ZrMoN₂ (P-3m1) was studied in PW91 (remark: doubtful: it includes the strain energy of another functional's geometry), where its formation energy equals -1.08 eV atom⁻¹.
Ta4Nb3C7 (R-3m) was studied in PBE (remark: doubtful: it includes the strain energy of another functional's geometry), where its formation energy equals -0.67 eV atom⁻¹.